Simulation summary

orthorhombic Sr3BrCl5 in #38 by MS2 → electron effective mass 0.62 electron masses
rock-salt BaO in #225, +2.4% (001) biaxial strain by rigid-ion Morse (force field) → energy relative to the unstrained cell 10.21 meV/atom, mean in-plane stress, positive in tension 3.059 GPa
hexagonal TiZnAl in #187 by HSEsol → density of states within about 0.2 eV of the Fermi level 0.302 states/eV per atom, mean Fermi velocity 4.986 10⁵ m/s, shear modulus (Hill average) 94.94 GPa, Young's modulus (Hill average) 227.3 GPa, elastic constant C11 249.1 GPa, elastic constant C12 75.78 GPa
orthorhombic Ta6NiPt3 in #38, -1.5% (100) biaxial strain by HSE06 → calculated band gap 0.00 eV
triclinic MgSc2SeSTe2 in #1, at the lattice parameters of MgIn2SeSTe2 by RS-DDH → calculated smallest direct gap 2.720 eV
monoclinic Pb2Sn2HgTe5 in #8 by PET-MAD-S 1.6 (machine-learned potential) (remark: without LO-TO splitting) → highest zone-center phonon 173 cm⁻¹
cubic HfAuNiZn in #216 by r²SCAN → density of states within about 0.2 eV of the Fermi level 0.571 states/eV per atom, mean Fermi velocity 5.443 10⁵ m/s
tetragonal Zr4CdGa in #97, uniaxial [110] strain of -2% by OFR2 → density of states within about 0.2 eV of the Fermi level 1.247 states/eV per atom